DFT results

Crystal, Symmetry, Case, Functional, Remark, Isotropic HFCC for ¹³C [MHz], Anisotropic ¹³C HFC A_aniso (A∥ = A_iso + 2A_aniso) [MHz]
4H-silicon carbide, P63mc, "chlorine–nitrogen complex (Cl_C–N_C), 4H polytype, charge -1, spin 1/2, on the hexagonal site of C and the hexagonal site of C, about C1 symmetry, nucleus: C with 4 Si at 1.83 to 1.89 Å, 1.83 Å from the atom with the most spin", DD-PBE0 on HSE06 geometries, "rough, as it's sensitive to the k-mesh", 29.2, 2.00
C, Fd-3m, "As on C's site next to Mg on C's site, charge 0, spin 1/2, about C3v symmetry, nucleus: C with 4 C at 1.52 to 1.55 Å, 2.79 Å from the atom with the most spin, mean of 3 alike", r2SCAN on HSE06 geometries, in a test radical the isotropic part was over 25% off the all-electron value, 9.64, 1.83